According to DFT (PBEsol), MgSe₂ in Pnnm has a volume of 22.8 Å³ per atom.
At the DFT (LDA) level, TiTa2S2Se4 in P3m1 shows a volume of 20.1 Å³ per atom.
At the DFT (LDA) level, 2H-MoSSe in P6₃mc shows a volume of 17.5 Å³ per atom.
At the SOGGA level, BaNiGe₂ in Cmcm shows a volume of 20.7 Å³ per atom.